Simulation summary

rhombohedral Ac3CmZr4O14 in R-3m, #166; r2SCAN meta-GGA; hole mass (in the ab plane) 7.0 m_e; hole mass (along c) 39 m_e
monoclinic N2H8MoO4 in C2/m, #12; r2SCAN+rVV10; hole mass (at 6° from a) 5.2 m_e; hole mass (along b) 6.6 m_e; hole mass (at 6° from the normal to the ab plane) 24 m_e
triclinic C19H15N3O3 in P-1, #2; r2SCAN+rVV10; hole mass (at 16° from [110]) 9.4 m_e; hole mass (at 9° from [1−10]) 23 m_e; hole mass (at 18° from the normal to the ab plane) 37 m_e
tetragonal SnSr3Cl8 in I4/mmm, #139; r2SCAN+rVV10; hole mass (in the ab plane) 1.1 m_e; hole mass (along c) 17 m_e
CuS2Cl in P21/c; r2SCAN+rVV10; hole mass (along a) 0.94 m_e; hole mass (along b) 1.3 m_e; hole mass (normal to the ab plane) 22 m_e
triclinic HfNa2Ge2O7 in P-1, #2; r2SCAN meta-GGA; hole mass (at 19° from [101]) 2.9 m_e; hole mass (at 25° from [1−10]) 5.5 m_e; hole mass (at 17° from [110]) 26 m_e
triclinic CsPtS2O8 in P-1, #2; r2SCAN meta-GGA; hole mass (at 5° from a) 2.1 m_e; hole mass (at 12° from the normal to the ac plane) 15 m_e
Li2TiSe3 in C2/m; r2SCAN meta-GGA; hole mass (at 2° from a) 0.31 m_e; hole mass (along b) 0.37 m_e; hole mass (at 2° from the normal to the ab plane) 3.4 m_e